| compound | space group | method | lowest optical phonon frequency at Γ (imaginary shown as negative) [1/cm] |
|---|---|---|---|
| trigonal ZnHgCdTe₃ | P3m1, trigonal | PET-MAD-S 1.6 (machine-learned potential) | 23.09 |